compound & symmetry & method & result & lab value \\
\hline
tetragonal FeMnNaAs$_2$ & #131 & r²SCAN & density 4.61 g/cm³; formation energy ΔE$_{cp}$ relative to the most competing phases 45 meV per atom; cohesive energy per atom 3.35 eV per atom; total DOS at the Fermi energy 0.24 per eV per atom & - \\
Cu2Sb-type MnZnSb & P4/nmm & GGA-PBE & density 7.59 g/cm³; formation energy ΔE$_{cp}$ relative to the most competing phases 22 meV per atom; cohesive energy per atom 2.58 eV per atom; total DOS at the Fermi energy 0.52 per eV per atom & density 7.11 g/cm³ (ZrSiSe type, refined occupancies Mn 0.889, Zn 0.942, X-ray diffraction) \\
orthorhombic GaK & #62 & r²SCAN & density 2.52 g/cm³; formation energy ΔE$_{cp}$ relative to the most competing phases 74 meV per atom; cohesive energy per atom 1.96 eV per atom; total DOS at the Fermi energy 0.27 per eV per atom & - \\
rutile FeF2 & P42/mnm & r²SCAN+U & density 4.24 g/cm³; formation energy ΔE$_{cp}$ relative to the most competing phases -193 meV per atom & density 4.28 g/cm³ (rutile) \\
rhombohedral Cu$_2$La$_9$S$_8$ & #166 & r²SCAN & density 5.74 g/cm³; formation energy ΔE$_{cp}$ relative to the most competing phases 14 meV per atom; cohesive energy per atom 5.58 eV per atom; total DOS at the Fermi energy 0.64 per eV per atom & - \\
monoclinic GdNa$_3$F$_6$ & #14 & r²SCAN+rVV10 & density 4.02 g/cm³; cohesive energy per atom 4.80 eV per atom & - \\
orthorhombic AlMgLa$_3$SrO$_8$ & #38 & r²SCAN & density 6.17 g/cm³; formation energy ΔE$_{cp}$ relative to the most competing phases 3 meV per atom; cohesive energy per atom 6.43 eV per atom & - \\
trigonal ThCs$_2$I$_6$ & #164 & GGA-PBE & density 4.44 g/cm³; formation energy ΔE$_{cp}$ relative to the most competing phases -54 meV per atom; cohesive energy per atom 3.17 eV per atom & - \\